First-principles data

scalar-relativistic ωB97M-V run on isolated neutral Te–W diatomic system, lowest state found, referenced to the free atoms (remark: not checked against measurements) finished: interaction potential at an internuclear distance of 0.4 Å = 8356.7 eV, interaction potential at an internuclear distance of 0.45 Å = 5775.0 eV, interaction potential at an internuclear distance of 0.5 Å = 4123.5 eV, interaction potential at an internuclear distance of 0.6 Å = 2256.4 eV, interaction potential at an internuclear distance of 0.7 Å = 1291.2 eV, interaction potential at an internuclear distance of 0.8 Å = 762.7 eV
scalar-relativistic PBE0 run on isolated neutral Li–Tl diatomic system, lowest state found, referenced to the free atoms (remark: not checked against measurements) finished: interaction potential at an internuclear distance of 0.4 Å = 780.5 eV, interaction potential at an internuclear distance of 0.45 Å = 564.0 eV, interaction potential at an internuclear distance of 0.5 Å = 417.4 eV, interaction potential at an internuclear distance of 0.6 Å = 243.3 eV
scalar-relativistic r2SCAN run on isolated neutral B–W diatomic system, lowest state found, referenced to the free atoms (remark: not checked against measurements) finished: interaction potential at an internuclear distance of 0.15 Å = 10803.9 eV, interaction potential at an internuclear distance of 0.2 Å = 5945.6 eV, interaction potential at an internuclear distance of 0.25 Å = 3613.6 eV, interaction potential at an internuclear distance of 0.3 Å = 2356.6 eV, interaction potential at an internuclear distance of 0.35 Å = 1598.9 eV, interaction potential at an internuclear distance of 0.4 Å = 1111.6 eV
scalar-relativistic LDA run on an isolated pair of neutral Ge and Hf atoms, lowest electronic state found, relative to the separate atoms (remark: not checked against measurements) finished: interaction potential at an internuclear distance of 0.35 Å = 8016.9 eV, interaction potential at an internuclear distance of 0.4 Å = 5408.1 eV, interaction potential at an internuclear distance of 0.45 Å = 3784.3 eV, interaction potential at an internuclear distance of 0.5 Å = 2718.4 eV, interaction potential at an internuclear distance of 0.6 Å = 1448.5 eV, interaction potential at an internuclear distance of 0.7 Å = 791.1 eV
scalar-relativistic Hartree-Fock run on an isolated pair of neutral P and Re atoms, lowest electronic state found, relative to the separate atoms (remark: not checked against measurements; lacks spin-orbit coupling, which matters here) finished: interaction potential at an internuclear distance of 0.9 Å = 200.7 eV, interaction potential at an internuclear distance of 1 Å = 127.2 eV, interaction potential at an internuclear distance of 1.1 Å = 82.15 eV, interaction potential at an internuclear distance of 1.2 Å = 53.62 eV, interaction potential at an internuclear distance of 1.3 Å = 35.06 eV, interaction potential at an internuclear distance of 1.4 Å = 22.24 eV
scalar-relativistic MP2 run on isolated neutral Cr–Br diatomic system, lowest state found, referenced to the free atoms (remark: not checked against measurements) finished: interaction potential at an internuclear distance of 0.4 Å = 2722.0 eV, interaction potential at an internuclear distance of 0.45 Å = 1904.3 eV, interaction potential at an internuclear distance of 0.5 Å = 1377.5 eV, interaction potential at an internuclear distance of 0.6 Å = 784.7 eV, interaction potential at an internuclear distance of 0.7 Å = 475.4 eV, interaction potential at an internuclear distance of 0.8 Å = 293.4 eV
scalar-relativistic ωB97M-V run on isolated neutral Ga–Ba diatomic system, lowest state found, referenced to the free atoms (remark: not checked against measurements) finished: interaction potential at an internuclear distance of 2.2 Å = 2.195 eV, interaction potential at an internuclear distance of 2.4 Å = 0.855 eV, interaction potential at an internuclear distance of 2.6 Å = 0.063 eV
scalar-relativistic PBE0 run on isolated neutral Ge–Kr diatomic system, lowest state found, referenced to the free atoms (remark: not checked against measurements) finished: interaction potential at an internuclear distance of 1.2 Å = 62.87 eV, interaction potential at an internuclear distance of 1.3 Å = 42.76 eV, interaction potential at an internuclear distance of 1.4 Å = 29.11 eV, interaction potential at an internuclear distance of 1.5 Å = 19.83 eV, interaction potential at an internuclear distance of 1.6 Å = 13.51 eV, interaction potential at an internuclear distance of 1.8 Å = 6.265 eV
scalar-relativistic PBE0 run on isolated neutral Ne–Bi diatomic system, lowest state found, referenced to the free atoms (remark: not checked against measurements; lacks spin-orbit coupling, which matters here) finished: interaction potential at an internuclear distance of 0.9 Å = 173.1 eV, interaction potential at an internuclear distance of 1 Å = 111.4 eV, interaction potential at an internuclear distance of 1.1 Å = 71.23 eV, interaction potential at an internuclear distance of 1.2 Å = 45.83 eV, interaction potential at an internuclear distance of 1.3 Å = 29.84 eV, interaction potential at an internuclear distance of 1.4 Å = 19.73 eV
scalar-relativistic Hartree-Fock run on isolated neutral Cl–Tl diatomic system, lowest state found, referenced to the free atoms (remark: not checked against measurements) finished: interaction potential at an internuclear distance of 0.7 Å = 666.2 eV, interaction potential at an internuclear distance of 0.8 Å = 403.0 eV, interaction potential at an internuclear distance of 0.9 Å = 250.2 eV
scalar-relativistic Hartree-Fock run on isolated neutral P–As diatomic system, lowest state found, referenced to the free atoms (remark: not checked against measurements) finished: interaction potential at an internuclear distance of 0.2 Å = 9365.1 eV, interaction potential at an internuclear distance of 0.25 Å = 5838.7 eV, interaction potential at an internuclear distance of 0.3 Å = 3782.4 eV, interaction potential at an internuclear distance of 0.35 Å = 2558.9 eV, interaction potential at an internuclear distance of 0.4 Å = 1807.6 eV, interaction potential at an internuclear distance of 0.45 Å = 1327.4 eV
scalar-relativistic r2SCAN run on isolated neutral C–Pt diatomic system, lowest state found, referenced to the free atoms (remark: not checked against measurements; lacks spin-orbit coupling, which matters here) finished: interaction potential at an internuclear distance of 1.4 Å = -3.786 eV, interaction potential at an internuclear distance of 1.5 Å = -5.758 eV
scalar-relativistic CCSD(T) run on isolated neutral Be–K diatomic system, lowest state found, referenced to the free atoms (remark: not checked against measurements) finished: interaction potential at an internuclear distance of 2.2 Å = 1.468 eV, interaction potential at an internuclear distance of 2.4 Å = 0.943 eV, interaction potential at an internuclear distance of 2.6 Å = 0.477 eV, interaction potential at an internuclear distance of 2.8 Å = 0.188 eV, interaction potential at an internuclear distance of 3 Å = 0.031 eV
scalar-relativistic CCSD(T) run on isolated neutral Rh–W diatomic system, lowest state found, referenced to the free atoms (remark: not checked against measurements) finished: interaction potential at an internuclear distance of 0.4 Å = 7534.0 eV, interaction potential at an internuclear distance of 0.45 Å = 5221.6 eV, interaction potential at an internuclear distance of 0.5 Å = 3674.2 eV, interaction potential at an internuclear distance of 0.6 Å = 1964.1 eV, interaction potential at an internuclear distance of 0.7 Å = 1118.6 eV, interaction potential at an internuclear distance of 0.8 Å = 648.7 eV
scalar-relativistic CCSD(T) run on isolated neutral Cl–Ru diatomic system, lowest state found, referenced to the free atoms (remark: not checked against measurements; less sure, as one determinant describes the pair poorly) finished: interaction potential at an internuclear distance of 0.3 Å = 5329.3 eV
scalar-relativistic Hartree-Fock run on isolated neutral C–Ru diatomic system, lowest state found, referenced to the free atoms (remark: not checked against measurements) finished: interaction potential at an internuclear distance of 0.15 Å = 8715.4 eV, interaction potential at an internuclear distance of 0.2 Å = 5143.5 eV, interaction potential at an internuclear distance of 0.25 Å = 3275.3 eV, interaction potential at an internuclear distance of 0.3 Å = 2151.3 eV, interaction potential at an internuclear distance of 0.35 Å = 1460.2 eV, interaction potential at an internuclear distance of 0.4 Å = 1024.6 eV